Calculated properties

Formula & Space group & Case & Method & Remark & Maximum PF/τ at 600 K with a Seebeck coefficient of at least 100 μV/K in magnitude [×10¹⁰ W/(m K² s)] & Maximum PF/τ at 900 K with a Seebeck coefficient of at least 100 μV/K in magnitude [×10¹⁰ W/(m K² s)] \\
\hline
ordered Cd0.75Zn0.25O & P-43m & negative charge carriers (e⁻) & r2SCAN + spin-orbit coupling & The undoped crystal's own electrons and holes change the coefficient by 10 μV/K or more up to 10¹⁸ per cm³ at 600 K and up to 10¹⁹ at 900 K, and the second set's often at heavier doping and lower temperature too. Those values hang on the gap, and on giving electrons and holes the same relaxation time. r2SCAN usually makes a gap too narrow. HSE06 gives these bands a gap of 1.21 eV & 2.7 & 5.3 \\